Simulation summary

Al(N(CH3)2)Cl2 adspecies on the Al-terminated (110) surface of Al3Ta was studied in rev-vdW-DF2, where its longest Al-Cl bond length within the adsorbate equals 2.36 Å. Within rev-vdW-DF2, AlCl3 adsorbed on Al-terminated RuAl(100) precovered with 3.1 (Cp) per nm² (1.61 nm² surface supercell) (remark: an adsorbed state may be short-lived) is found to have a longest Al-Cl bond length within the adsorbate of 2.16 Å.